| compound | space group | system | functional | electron work function [eV] |
|---|---|---|---|---|
| Lu5Ir2 | C2/c | (110) surface, 11.6 Å film | DFT (PBEsol) | 3.21 |
| ordered Ba0.5Sr0.5PdP | P-3m1, no. 164 | (11-20) surface plane, 8.3-Å-thick slab | DFT (PBEsol) | 3.40 |